crystal  symmetry  system  functional  Bader charge on Mn for defect charge state q = +1 [e]  Bader charge on Mn for defect charge state q = 0 [e]  Bader charge on Mn for defect charge state q = -1 [e]
ordered Ga₀.₇₅Al₀.₂₅P  #215  Mn at the Al position, an ordered alloy  r2SCAN meta-GGA  0.98  1.01  1.00